At the BLYP level, SnHf3O8 (No. 38) shows a heat of formation of -3.2 eV/atom.